r2SCAN+rVV10 predicts that tetraisopropoxohafnium adsorbed on a full inhibitor layer of acetic acid (bound by AcOH + OH* → C2H3O2* + H2O; 6.7 per nm²), less one molecule per cell, on amorphous HfO2 with 6.7 OH per nm² (1.19 nm² cell) (remark: not checked against measurements; a better pose may have been missed; crowded by its periodic images; one patch of a glass that a learned potential made) has a ΔE_ads for the molecularly adsorbed state (negative = stable) of -0.87 eV. r2SCAN+rVV10 predicts that bis(ethylcyclopentadienyl)ruthenium adsorbed on a full inhibitor layer of iodoethane (bound by EtI → C2H5* + I*; 1.7 per nm²) on bare TiN(100) (1.78 nm² cell) (remark: not checked against measurements) has a ΔE_ads for the molecularly adsorbed state (negative = stable) of -1.62 eV. HSE06-D3(BJ)//r2SCAN+rVV10 gives MoO2Cl2 adsorbed on a full inhibitor layer of (dimethylamino)dimethyl(octyl)silane (bound by SiMe2(nOct)(NMe2) + H* → SiC10H23* + C2H7N; 2.8 per nm²) on amorphous SiO2 with 4.1 OH per nm² (1.45 nm² cell) (remark: not checked against measurements; one patch of a glass that a learned potential made; the slab has a lower form) a ΔE_ads for the molecularly adsorbed state (negative = stable) of -0.80 eV. r2SCAN+rVV10 predicts that H2O adsorbed on a full inhibitor layer of isopropanol (bound by iPrOH → C3H7O* + ½ H2; 4.0 per nm²) on W(110) (clean surface) (slab cell with a surface area of 1.48 nm²) (remark: this method missed its lab check on layers' densities and losses; includes a rearrangement of the surface) has a ΔE_ads for the molecularly adsorbed state (negative = stable) of -0.53 eV.